First-principles data

| crystal | symmetry | theory | lowest ω_opt(Γ) (< 0 if imaginary) [cm^-1] |
|---|---|---|---|
| CoNiCu | I4mm | PET-OMat-S (machine-learned potential) | 157.8 |
| AsSbSTe₂ | R3m, rhombohedral | PBE+D3(BJ) | -46.96 |